Calculated properties

At the r²SCAN+D3(BJ) level, monoclinic Cu4Sb4Se3STe4 (Pm) ((001) in-plane biaxial strain of -3%) shows a m_e* of 0.17 m₀.
At the GGA-PBEsol level, monoclinic In2Mg4AsPN8 (Pm) shows a m_e* of 0.24 m₀.
According to HSE, cubic sodium calcium antimonide NaCaSb (F-43m) has a m_e* of 0.49 m₀.
According to GGA-PBEsol, monoclinic WO3 (P2_1/c) ((010) in-plane biaxial strain of +1%) has a m_e* of 0.37 m₀. Experimentally, unstrained WO3 (P21/c) has an electron mass of 0.9 m_e (298 K, approximate value).